## orthorhombic tantalum(V) nitride, Mo_Ta center, Wyckoff position 8f, coordinated by 6 N at 2.09 Å on average
DD-RSH-CAM results
no-phonon line energy for hole trapping by the defect in charge state 0: 1.67 eV
reorganisation energy λ for hole capture by a centre of charge 0: 0.63 eV
mean phonon energy ħω for hole capture at q = 0: 68 meV
Huang–Rhys factor S (lower bound, hole capture, q = 0): 9.4
classical hole capture barrier from the configuration coordinate diagram (initial charge 0): 0.42 eV
PL peak position for radiative hole capture by the 0 charge state: 1.03 eV

## ClF3 adsorbed on a β-Si3N4(0001) surface terminated with 6.0 NH2 nm⁻² and 6.0 NH nm⁻², coverage 0.67 per nm², reacted: split into F2Cl (unbound) and F (on N), 1 Cl-F bond opened
r2SCAN+rVV10 results
remark: not checked against measurements; other products may be lower
E_ads for reactive adsorption from the gas phase (negative if exothermic): -1.98 eV

## amorphous InGaZnO4 (cooled at 3 K/ps), O atom (bonded to 2 In and 1 Ga; 2.42 Å from the defect) at interstitial H (charge +1; as a hydroxyl; nearest metals In at 2.5 Å, In at 2.7 Å, In at 2.7 Å, Zn at 2.7 Å and Ga at 2.7 Å)
DFT (r2SCAN) results
remark: not checked against measurements; a learned potential made the glass; without the cell's charged background, about 0.2 eV higher per unit of positive charge; with the core hole its sign may differ
O 1s XPS binding energy shift (initial-state approximation) referenced to the mean of all O sites in the defect-free film: -0.03 eV
initial-state O 1s core-level binding energy shift relative to the same atom in the defect-free structure: 0.15 eV

## the gas-phase dissociation PH(NH2)⁻ → P(NH2) + H⁻
ωB97M-V//ωB97X-D3(BJ) results
remark: not checked against measurements; a ground state's spin is unsure
reaction energy for dissociation at 0 K: 3.06 eV

## reaction Ru(CO)* → Ru* + CO* on Ru(0001) precovered with 9.8 CO per nm², 1.02 nm² of surface per periodic cell
harmonic transition-state theory on optB88-vdW//rev-vdW-DF2 results
remark: the same calculation in rev-vdW-DF2 missed its lab check on clean surfaces' barriers; an adsorbed state may be short-lived; only an estimate, as no saddle converged; may be too fast, as any rise to the separated fragments isn't counted
log₁₀ of the forward rate constant kf (s⁻¹) at 200 °C: 11.5
log₁₀ of the forward rate constant kf (s⁻¹) at 300 °C: 11.7
log₁₀ of the forward rate constant kf (s⁻¹) at 400 °C: 11.9

## amorphous oxide with a metal composition of In:Ga:Zn = 1:3:2, Ga atom (bonded to 4 O; 3.61 Å from the defect) at an O vacancy (charge +2; the missing O was bonded to 2 In, 1 Ga and 1 Zn; nearest metals In at 2.1 Å, Ga at 2.2 Å, Zn at 2.5 Å, Zn at 3.6 Å and In at 3.6 Å)
HSE06 on r2SCAN geometries results
remark: such values missed their lab check; a learned potential made the glass
⁷¹Ga quadrupolar coupling constant C_Q: 9.9 MHz

## AlAu (space group P21/m, no. 11), Au_Al–V_Al defect complex, unit cell angle β = 92°
RPBE results
remark: the same calculation in r2SCAN missed its lab check on diffusion in compounds
effective formation energy at 300 °C and exact stoichiometry: 1.64 eV

## O segregant at the Σ11 (113)[1-10] STGB in fcc Cu, Γ = 1/0.85 atoms/nm²
DFT (PBEsol) results
remark: only its sign in r2SCAN was checked against measurements
effect of solute on work of separation, per solute atom, Rice-Wang (positive = cohesion-enhancing, negative = embrittling), ground-state solute site on either fracture surface: -1.33 eV

## benzene adsorbed on bare CoSi2(111), ending in a Si-Co-Si trilayer, molecular adsorption, coverage 0.91 nm⁻²
rev-vdW-DF2 results
remark: not checked against measurements
binding energy to the surface (negative if bound): -0.37 eV

## the reaction W(CH2)* → W* + CH2* on W(110)
r2SCAN+rVV10//rev-vdW-DF2 results
remark: the same calculation in rev-vdW-DF2 missed its lab check
reaction barrier measured from the adsorbed reactant: 0.20 eV

## neutral Mn atom interacting with a neutral Te atom in vacuum, lowest electronic state found, head-on collision, vs. center-of-mass energy
scalar-relativistic LDA results
remark: not checked against measurements
minimum internuclear distance at a collision energy of 1 eV: 1.808 Å
minimum internuclear distance at a collision energy of 3 eV: 1.739 Å
minimum internuclear distance at a collision energy of 10 eV: 1.590 Å
minimum internuclear distance at a collision energy of 30 eV: 1.380 Å
minimum internuclear distance at a collision energy of 100 eV: 1.108 Å
minimum internuclear distance at a collision energy of 300 eV: 0.860 Å

## Rh(CH2CHCH2)2* → Rh(CH2CHCH2)* + CH2CHCH2* on Si-terminated RhSi(011) (MnP type, lattice parameters b < a < c)
harmonic transition-state theory on r2SCAN+rVV10//rev-vdW-DF2 results
remark: the same calculation in rev-vdW-DF2 missed its lab check on barriers
log₁₀ of the forward rate constant kf (s⁻¹) at 200 °C: 8.0
log₁₀ of the forward rate constant kf (s⁻¹) at 300 °C: 9.0
log₁₀ of the forward rate constant kf (s⁻¹) at 400 °C: 9.7
log10(k_rev/s⁻¹) at 300 °C, per site at unit coverages: 3.4

## amorphous SiO2 with 1.4 free OH per nm², recoil ejection of OH from the surface, kick along the outward normal to the group OH as a whole, which has 1 O-Si bond to the surface and whose O lies 0.11 Å below the highest atom, 1.45 nm² cell at 0 K
DFT (r2SCAN) results
remark: a learned potential made the glass
oxygen–silicon bond length to the surface before the kick: 1.62 Å
O-H bond length within the group (before the kick): 0.96 Å
group Bader charge q_Bader before recoil: -0.79 e
Bader effective charge of the struck oxygen atom before momentum transfer: -1.44 e
mean partial charge from Bader analysis on the silicon attached to it before momentum transfer: 3.21 e

## gas-phase reaction SiF4(NH2Me) → SiF4 + MeNH2
a collision-limit estimate on ωB97M-V//PBE0-D3(BJ) results
remark: not checked against measurements; at the collision or kT/h limit
upper-limit estimate of log10(k∞ / s⁻¹) at T = 300 °C: 13.1

## neutral B atom interacting with a neutral Ar atom in vacuum, lowest electronic state found, unrestricted calculation
scalar-relativistic r2SCAN results
⟨S²⟩ at 2.2 Å: 0.76
⟨S²⟩ at 2.4 Å: 0.76
⟨S²⟩ at 2.6 Å: 0.76
⟨S²⟩ at 2.8 Å: 0.76
⟨S²⟩ at 3 Å: 0.76

## amorphous In-Zn mixed oxide with a molar In-to-Zn ratio of 1:3, Zn atom (neighbours O at 1.98, 2.06, 2.08 and 2.32 Å; H at 1.71 Å; nearest metal Zn at 2.82 Å; 1.71 Å from the defect) at interstitial H (charge -1; as H on metal; nearest metals Zn at 1.7 Å, Zn at 1.8 Å, In at 2.7 Å, Zn at 2.7 Å and Zn at 2.9 Å)
DFT (r2SCAN) results
remark: not checked against measurements; a learned potential made the glass; usually not the lowest form at this charge; without the cell's charged background, about 0.2 eV higher per unit of positive charge; with the core hole its sign may differ
Zn 1s XPS binding energy shift (initial-state approximation) referenced to the mean of all Zn sites in the defect-free film: 0.42 eV
initial-state Zn 1s core-level binding energy shift relative to the same atom in the defect-free structure: 0.39 eV